Simulation summary

V_O defect in the interface region of a-Al$_{2}$O$_{3}$ on a-In$_{3}$GaZn$_{2}$O$_{8}$, 1.3 Å into the a-In$_{3}$GaZn$_{2}$O$_{8}$ from interface 1 by TASK (remark: one site in one model; the glass itself may hold the carrier; a nearby site is lower; a lower state of another sort isn't counted; a lower structure may be missing; the same calculation in HSE06 missed its lab check) → ε(+2/0) − E$_{VBM}$, a-In$_{3}$GaZn$_{2}$O$_{8}$ 1.92 eV
regular O atom (as a self-trapping site) near the interface of amorphous HfO2 on amorphous In3GaZn2O8, 6.2 Å from interface 2 in a-HfO$_{2}$, coordinated by 2 Hf by HISS (remark: one site in one model; the same calculation in HSE06 missed its lab check) → ε(+2/0) − E$_{VBM}$, a-In$_{3}$GaZn$_{2}$O$_{8}$ 1.49 eV